Task: estimate the PBEsol on HSE06 geometries result for the H_i–Zn_Al center in wurtzite aluminum nitride (charge +1, spin 1/2, about Cs symmetry, nucleus: N with 4 Al at 1.89 to 1.91 Å, 2.98 Å from the atom with the most spin, mean of 2 alike).
Answer: a_iso(¹⁴N) 0.90 MHz, axial part b of the ¹⁴N hyperfine interaction (A∥ = a_iso + 2b) 2.42 MHz, ¹⁴N nuclear quadrupole coupling constant 0.29 MHz and local spin population from Voronoi analysis 0.046 electrons

Task: estimate the r2SCAN result for Mg-doped InAlP2 (P-4m2, 1.4×10²¹ cm⁻³, 12.5% of In sites substituted) (neutral dopants arranged periodically in an ordered alloy, fixed undoped r2SCAN cell, without spin-orbit interaction) (remark: the same calculation in HSE06 missed its lab check).
Answer: optical hole mass with EF shifted rigidly in the undoped host bands to give the same hole count 0.694 m₀ and unscreened plasma energy of the undoped host in the rigid-band approximation at the same hole concentration 1.64 eV

Task: estimate the PBE0-D3(BJ) on r2SCAN+rVV10 geometries result for the reaction B-C + HBr → B-Br + H-C of one molecule with one B-C bond in amorphous SiBCN with 8% H (modelled as Si28B24N54C8H10) (lowest found in a search over such bonds) (remark: barely checked against measurements; the glass is a bond-switching model; this glass's gap and easiest reactions may be those of defects; probably about 0.2 eV too low, to judge by coupled cluster on molecules; the molecule may have easier ways to react).
Answer: E(TS) − E(free molecule) − E(empty glass) 1.26 eV

Task: estimate the r2SCAN+rVV10//rev-vdW-DF2 result for the bond-breaking step HCOOH* → CHOH* + oxygen adatom on iridium (111) with a preadsorbed CH2CHCH2 density of 2.9 nm⁻² (1.03 nm² surface supercell) (remark: the same calculation in rev-vdW-DF2 missed its lab check on clean surfaces' barriers; any barrier to entering the layer is left out).
Answer: ETS relative to the gas-phase reactant 0.08 eV

Q: What does HSE06-D3(BJ)//r2SCAN+rVV10 give for the reaction Br* + H* → HBr(g) (recombinative desorption) at the two atoms of one dimer (C-Br and C-H) on otherwise H-covered diamond(001)-2×1 (1.01 nm² cell) (remark: r2SCAN+rVV10 missed its lab check on barriers; a higher saddle may lie on the way; a lower path may exist; the products lie above the transition state; the saddle covers only part of the step; the saddle may be that of another motion; the surface rearranged as it relaxed)?
A: The activation energy is 2.98 eV and the overall kinetic barrier for reaction and desorption (largest cumulative climb between any state and a later one) is 3.40 eV.

Task: estimate the transition-state theory on rev-vdW-DF2//r2SCAN+rVV10 result for the etch step SF6(g) → F (on 1 Hf) + SF5 (on 1 Hf and 1 O) (SF6 breaking its S-F bond) on uncovered amorphous HfO2 surface (surface unit cell of 1.19 nm²) (remark: not checked against measurements; a lower path may exist; one patch of a glass that a learned potential made).
Answer: log10 of the reaction rate per free site (s⁻¹) from the gas at 1 Torr and 25 °C -7.8, log10 of the reaction rate per free site (s⁻¹) from the gas at 1 Torr and 250 °C -2.8, log10 of the reaction rate per free site (s⁻¹) from the gas at 1 Torr and 600 °C 0.1, base-10 logarithm of the forward rate constant in s⁻¹ at 25 °C, with the adsorbed state as the initial state -2.2, base-10 logarithm of the forward rate constant in s⁻¹ at 250 °C, with the adsorbed state as the initial state 4.8 and base-10 logarithm of the forward rate constant in s⁻¹ at 600 °C, with the adsorbed state as the initial state 8.6

Task: estimate the r2SCAN result for the point defect W_Hf in zircon-type hafnium silicate (remark: the spin is unsure).
Answer: N_unpaired (q = +2) 0.0, N_unpaired (q = +1) 1, N_unpaired (q = 0) 2, N_unpaired (q = -1) 3, m_loc(W), q = +1, PAW-sphere projection 0.86 μB and m_loc(W), q = 0, PAW-sphere projection 1.74 μB

Q: What does PBEsol on r2SCAN geometries give for substitutional Sb on the Ta site in amorphous Ta50C25N25 (averaged over the different sites) (remark: not checked against measurements; a learned potential made the glass; some hops differ from the host atom's; only 1 site gave a value; sites were chosen for an easy hop of the host's atom)?
A: The binding energy to a neighboring Ta vacancy (positive = attractive) is 0.39 eV and the activation energy of the vacancy hop relative to that of Ta itself (difference in barriers minus vacancy binding) is -1.00 eV.

Task: estimate the r2SCAN on r2SCAN+rVV10 geometries result for silicon substituted on the hafnium site at the 180° domain wall on (100) in ferroelectric Pca2_1 HfO2 (tetragonal mode flipped across the wall, polar layers aligned, charge state 0, fractional position (0, 0, 0) in the non-polar parent cell, 1 defect per 51 Å² of wall, O passing through the cation plane as the wall moves) (remark: not checked against measurements).
Answer: domain-wall motion barrier without the defect, for the same wall area 0.090 eV

Task: estimate the r2SCAN+rVV10 result for the point defect Bi_Te in ordered Mg0.75Cd0.25Te (P-43m) (ordered phase of the alloy) (remark: the spin is unsure).
Answer: m_loc(Bi), q = +1, PAW-sphere projection 0.86 μB and m_loc(Bi), q = 0, PAW-sphere projection 0.44 μB

Q: What does HSE06 ΔSCF on r2SCAN geometries give for F on O's site next to Si on Zr's site in monoclinic ZrO2 (P21/c) (charge -1, on the O site with 4 Zr at 2.15 to 2.27 Å, atom: Si with 3 O at 1.74 to 1.79 Å, part of the defect) (remark: such values missed their lab check; the frozen core may make Si's shifts 10 to 20% too large)?
A: The Si 2p core-level shift with respect to Si_Zr in the 0 charge state is -3.15 eV.

Task: estimate the rev-vdW-DF2 result for HfHCpN adsorbed on Hf/N-terminated HfN(100).
Answer: shortest adsorbate-to-substrate Hf–N bond distance 2.21 Å, shortest bond from adsorbate Hf to surface Hf 3.01 Å, shortest adsorbate-to-substrate H–Hf bond distance 2.02 Å, shortest adsorbate-to-substrate N–Hf bond distance 1.97 Å, longest Hf-C bond length in the adsorbate 2.63 Å and r_max(C–C), adsorbate-internal bonds 1.44 Å